Calculated properties

## LiBF4 [R-3]
r2SCAN+rVV10 results
G: 4.2 GPa
Young's modulus: 10.6 GPa

## La2S3 [Pnma], no spin
PBE results
ΔHf: -2.21 eV per atom
expt.: La2S3 (orthorhombic, Pnma): formation enthalpy -1287 kJ/mol

## GdRuC2 [Cmcm, no. 63]
r2SCAN results
computed bandgap energy: 0.00 eV

## MgCuAs [P4/nmm, no. 129]
HSEsol results
ΔHf: -0.49 eV per atom

## KCoO2 [P4_12_12, no. 92]
r2SCAN+U results
ρ_calc: 3.43 g/cc
E_hull (compound itself excluded from the hull): 44 meV/atom
expt.: KCoO2 (tetragonal, P4/nmm): density 3.65 g/cm³ (powder, directly measured, not X-ray density)

## Pb2PtI6 [C2/m, no. 12]
HSE06 results
computed bandgap energy: 2.22 eV

## iron(III) iodide [C2/m, no. 12]
r2SCAN+rVV10 results
ρ_calc: 5.22 g/cc
cohesive energy of the solid: 2.61 eV per atom

## ZrTi2S6 [P2_1/m, no. 11]
HSE06 results
computed bandgap energy: 0.96 eV

## KNaS [P4/nmm, no. 129]
r2SCAN results
magnetic moment per atom: 0.00 μB per atom

## ThTi2Si2C [P4/mmm, no. 123]
r2SCAN results
cell volume per atom: 16.5 Å³ per atom

## Rb2CrF5 [P4/mmm, no. 123], bands: r2scan
r2SCAN results
frontier d-band width W: 0.55 eV
largest transfer integral within the frontier d-band manifold: 0.133 eV
spread in frontier d-orbital energies εd: 0.13 eV

## LiMgFeF6 [P312, no. 149]
r2SCAN+U results
ρ_calc: 3.35 g/cc
E_hull (compound itself excluded from the hull): 55 meV/atom

## RbCu2F7 [P2/c, no. 13]
r2SCAN results
max. atomic moment: 1.12 μB
Js: 0.00 T
ferromagnetic stabilization energy relative to the lowest competing magnetic order: -177 meV per magnetic atom

## Gd2AlGe2 [P4/mbm, no. 127]
r2SCAN results
computed bandgap energy: 0.00 eV

## EuAlO(BO3) [P-6]
r2SCAN results
magnetic moment per atom: 1.00 μB per atom

## Na4Be2O(BO3)2 [C2, no. 5]
r2SCAN results
ΔHf: -2.42 eV per atom

## Sc2Mg4Cu5Zn3 [R-3m, no. 166]
r2SCAN results
cell volume per atom: 15.7 Å³ per atom

## MgCdTe2 [P-4m2]
HSE06 results
cell volume per atom: 34.7 Å³ per atom

## Rb2CoCl5 [P4/mmm]
r2SCAN+U+rVV10 results
ΔHf: -1.52 eV per atom

## WOsSi3 [I4mm], no spin
r2SCAN results
computed bandgap energy: 0.00 eV

## CsKPdPo2 [Pmmn, no. 59]
HSE06 results
computed bandgap energy: 0.56 eV

## perovskite potassium cobalt fluoride, transition: Néel
r2SCAN+U fit to orders results
Curie-Weiss temperature from energy mapping: -207 K
width of the magnon spectrum from mapping the energies of magnetic orders onto a spin model: 33 meV
magnon velocity from energy mapping: 11.8 km/s
expt.: Curie-Weiss temperature -125 K

## cesium molybdate [Fd-3m, no. 227]
r2SCAN results
magnetic moment per atom: 0.00 μB per atom

## BaRh3In2 [P6/mmm]
r2SCAN results
magnetic moment per atom: 0.00 μB per atom

## K2Mg2AsP [P4/nmm]
HSE06 results
computed min. direct gap: 2.27 eV

## A15 Mo3Ga [Pm-3n]
PBE results
G: 118 GPa
Young's modulus: 302 GPa

## ordered Cs0.5Na0.25Li0.25F [C2, no. 5]
r2SCAN results
ΔHf: -2.87 eV per atom

## LiPd5Zn4 [P4/mmm, no. 123]
r2SCAN results
bulk modulus: 132 GPa

## Mg2TaVO6 [R3, no. 146]
PBE results
computed bandgap energy: 0.31 eV

## Mg2MnO3 [P-3m1]
r2SCANh results
cell volume per atom: 9.7 Å³ per atom

## CuMnF4 [I4_1md, no. 109]
r2SCAN+U results
cell volume per atom: 12.5 Å³ per atom

## NaFe5O8 [Pmna]
r2SCAN+U results
cell volume per atom: 10.8 Å³ per atom